Calculated properties

single Mo atom on free-standing monolayer 1H-TaS₂ with one S of the top layer substituted by O (adsorbed from above, 48-atom sheet supercell) was studied in rev-vdW-DF2, where its E_vac − EF on the atom's side equals 5.63 eV.
an adlayer of NH3 on Mo(321) (1.11 nm² cell) was studied in rev-vdW-DF2, where its Φ(θ = 7.2 nm⁻²) equals 2.27 eV and its average Bader charge per adsorbate at a coverage of 7.2 nm⁻² equals -0.10 e.